{"formula": "ordered Zr0.5Ti0.5Se2", "sg": "P2/m", "case": "Bi_Se defect (next to 2 Ti and 1 Zr), 12.5% Bi doping", "xc": "vdW-DF3-opt2", "density of states within about 0.4 eV of the Fermi level [states/eV per atom]": 0.452}
{"formula": "ordered Hg0.5Zn0.5Te", "sg": "P1", "case": "V_Te[0] defect (site 1 of 6), 24-atom supercell, referenced to the pure elements", "xc": "r²SCAN", "formation energy [eV]": 1.8}
{"formula": "NbZrHf2N4", "sg": "R-3m", "case": "(11-20)-oriented surface, 7.9 Å slab", "xc": "GGA-PBEsol", "calculated band gap [eV]": 0.0}
{"formula": "ScGe", "sg": "I41/amd", "case": "(001) surface, 10.0 Å film", "xc": "r²SCAN+SOC", "density of states within about 0.2 eV of the Fermi level [states/eV per atom]": 0.734}